Computed values

InP (P63mc) (wurtzite structure, in shear on (0001) along [1-100], other stresses relaxed) was studied in r2SCAN meta-GGA, where its length of the most stretched In–P bond at 17.5% shear strain equals 2.594 Å, its length of the most stretched In–P bond at 21% shear strain equals 2.611 Å, its length of the most stretched In–P bond at 24.5% shear strain equals 2.629 Å, its length of the most stretched In–P bond at 28% shear strain equals 2.652 Å, its length of the most stretched In–P bond at 31.5% shear strain equals 2.685 Å and its length of the most stretched In–P bond at 35% shear strain equals 2.733 Å.